CaPt2GaGe in P4/nmm was studied in r²SCAN, where its plasma frequency equals 4.92 eV, its rms Fermi velocity equals 5.62 ×10⁵ m/s, its resistivity times mean free path equals 12.0 ×10⁻¹⁶ Ω m², its lowest plasma frequency equals 3.59 eV, its highest plasma frequency equals 5.46 eV and its resistivity times mean free path along best axis equals 9.41 ×10⁻¹⁶ Ω m². C6H6N4O4 in Cc was studied in r2SCAN+rVV10, where its energy above hull equals 525 meV/atom, its cohesive energy equals 4.65 eV/atom and its density equals 1.86 g/cm³. Within r²SCAN, CsB9H14 in P-1 is found to have a bulk modulus of 9 GPa. Within r²SCAN, La2Sc2Si2C in I4/mmm is found to have a bulk modulus of 75 GPa. Within r²SCAN, Ti2GaGe3 in Amm2 is found to have an elastic constant (C44) of 85.6 GPa, an elastic constant (C55) of 86.7 GPa and an elastic constant (C66) of 117 GPa. Within r²SCAN, Ca3Zn2 in Immm is found to have an energy of formation of -0.18 eV/atom. Pt2AuIn4 in R-3m was studied in r²SCAN, where its width of hyperbolic range equals 0.00 eV and its mean interband ε2 from 800 to 2500 nm equals 34. Within r2SCAN+rVV10, Tl2HfI5Cl in I4mm is found to have an electrons per atom (filled shells, Tl 6s) of 2.0, a band centre from the valence band top (filled shells, Tl 6s) of -4.72 eV, an electrons per atom (filled shells, Tl 6p) of 0.8, an electrons per atom (filled shells, Hf 5d) of 2.6, an electrons per atom (filled shells, I 5p) of 5.2 and a band centre from the valence band top (filled shells, I 5p) of -1.87 eV. CrPaGe2O8 in I-4m2 was studied in r2SCAN+U, where its electron density of states mass equals 4.8 m_e, its effective density of conduction states at 300 K equals 2.6e+20 per cm³, its distance to the next conduction band of its spin equals 0.39 eV, its hole mass equals 3.7 m_e, its hole density of states mass equals 7.6 m_e and its effective density of valence states at 300 K equals 5.3e+20 per cm³. MgPd4Ag in C2/m was studied in r²SCAN, where its reflectance (450 nm) equals 55 %, its reflectance (550 nm) equals 56 %, its reflectance (633 nm) equals 57 % and its reflectance (650 nm) equals 57 %. Within r²SCAN, Fr3BiF8 in P63mc is found to have an electrons per atom (filled shells, Bi 6s) of 1.0, a band centre from the valence band top (filled shells, Bi 6s) of -9.66 eV, an electrons per atom (filled shells, Bi 6p) of 0.8, a band centre from the valence band top (filled shells, Bi 6p) of -5.11 eV, an electrons per atom (filled shells, F 2p) of 5.6 and a band centre from the valence band top (filled shells, F 2p) of -2.85 eV. Ti3B3N in Cmcm was studied in r²SCAN, where its energy of formation equals -1.29 eV/atom. Within r²SCAN, Sr4HgTl3 in I4/mmm is found to have a states at the Fermi level of 0.58 per eV per atom. Within r2SCAN+rVV10, C9H8CuN4O3 in P-1 is found to have a bulk modulus of 16 GPa. Ti2Au3Zn3 in R3m was studied in r²SCAN, where its bulk modulus equals 142 GPa. BaSrHfZrO6 in F-43m was studied in r²SCAN, where its field gradient Vzz (Ba) equals 0.00 ×10²¹ V/m², its field gradient Vzz (Sr) equals 0.00 ×10²¹ V/m², its field gradient Vzz (Hf) equals 0.00 ×10²¹ V/m², its field gradient Vzz (Zr) equals 0.00 ×10²¹ V/m², its field gradient Vzz (O) equals 1.30 ×10²¹ V/m² and its field gradient's asymmetry (O) equals 0.94. The 193Ir Mössbauer spectrum of SrIrIn6 in Pmma was studied in r²SCAN, where its isomer shift against Ir metal (Ir) equals -0.57 mm/s. Hf4InAsN2 in P-6m2 was studied in r²SCAN, where its interband ε2 (0.5 eV) equals 49, its interband ε2 (0.75 eV) equals 40, its interband ε2 (1 eV) equals 35, its interband ε2 (1.25 eV) equals 30, its interband ε2 (1.5 eV) equals 28 and its interband ε2 (2 eV) equals 20. The 237Np Mössbauer spectrum of NaNpO2(CO3) in Pmn21 was studied in r²SCAN, where its isomer shift against NpAl2 (Np) equals -18 mm/s. HfSnS2 in R-3m was studied in r²SCAN, where its states at the Fermi level per eV per atom of its element (Hf 5d) equals 0.90, its states at the Fermi level per eV per atom of its element (Sn 5s) equals 0.069, its states at the Fermi level per eV per atom of its element (Sn 5p) equals 0.56 and its states at the Fermi level per eV per atom of its element (S 3p) equals 0.10. Within r²SCAN, Co4Pt in I4/m is found to have a volume of 11.9 Å³/atom. Ni2FeNbO6 in R3 was studied in HSE, where its computed band gap equals 3.54 eV. Within r2SCAN+rVV10, BaSrAuAs in F-43m is found to have a shear modulus of 25.2 GPa, a Young's modulus of 63.6 GPa, a Poisson ratio of 0.26, a density of 7.08 g/cm³, a hydrostatic bulk modulus of 44.9 GPa and a universal anisotropy index of 0.47. Rb5LaMo4O16 in P2/m was studied in r²SCAN, where its mean electron mass equals 8.50 m_e.